Simulation summary

* TiCoBi (F-43m): TPSSh calculated band gap E_g 1.27 eV